First-principles data

DFT-r2SCAN gives Cd3Pb3Y2 in Pmmm an interband ε2 (0.5 eV) of 110, an interband ε2 (0.75 eV) of 64, an interband ε2 (1 eV) of 40, an interband ε2 (1.25 eV) of 33, an interband ε2 (1.5 eV) of 25 and an interband ε2 (2 eV) of 18. DFT-r2SCAN gives Ag7SrZn5 in Imm2 an interband ε2 (3 eV) of 4.3 and an interband ε2 (5 eV) of 4.4.